Calculated properties

Crystal, Symmetry, Theory, Fermi-level density of states [per eV per atom]
Rb2SrCu3F12, C2/m, r²SCAN, 0.21